{"compound": "ScNi4Si3", "space_group": "Pmmn, No. 59", "method": "DFT-r2SCAN", "volume per atom [Å³ per atom]": 12.3}